Simulation summary

With HSE06, we obtain for half-Heusler LuPtSb (F-43m) a computed bandgap energy of 0.42 eV.

Calculations on SrCaZnP2 (Cmc2_1, orthorhombic) with HSE06 yield a computed bandgap energy of 1.23 eV.

Calculations on SiS (Cmc2_1, orthorhombic) with r2SCAN+rVV10 yield a computed bandgap energy of 0.32 eV.

With HSE06, we obtain for θ-AlF3 a computed bandgap energy of 10.03 eV. In the lab, AlF3 (R-3c) shows a band gap of 11.0 eV (approximate value).